VWS3Se [P3m1, trigonal]
functional: rVV10
remark: without LO-TO splitting
top optical phonon: 399 cm⁻¹